| Compound | Space group | System | Theory | Remark | Surface formation energy [J m⁻²] |
|---|---|---|---|---|---|
| (001) Cs₂AuF surface | Pnma | - | r2SCAN+rVV10 | - | 0.22 |
| Co2GeSe | Pmc21 | (102) surface | r2SCAN+rVV10 | - | 1.23 |
| (001) Cd₂Be₅Te₇ surface | I4̄m2 | - | r2SCAN+rVV10 | - | 0.67 |
| (101) PdRuTe₄ surface | P2₁/c | - | r2SCAN+rVV10 | - | 0.80 |
| (110) Cs₂PtGe₂ surface | P1̄ | - | r2SCAN+rVV10 | perhaps lowered by a distortion | 0.38 |
| (010) La₂OsPtAl₂ surface | Pmc2₁ | - | DFT-r2SCAN | - | 1.17 |
| Cs2NH2 | C2 | (10-1) surface | r2SCAN+rVV10 | perhaps lowered by a distortion | 0.09 |
| Li2Mg2Hg3Al2S9 | Cm | (010) surface | r2SCAN+rVV10 | - | 0.52 |
| (001) W₆AlGe surface | Pmma | - | DFT-r2SCAN | - | 1.63 |
| (100) HgGa₂O₄ surface | Fd3̄m | - | DFT-r2SCAN | - | 0.83 |
| (011̄6) La₃O₄ surface | P3̄m1 | - | DFT-r2SCAN | - | 0.86 |
| (102) CuAl₂PN₄ surface | I4̄ | - | DFT-r2SCAN | - | 2.27 |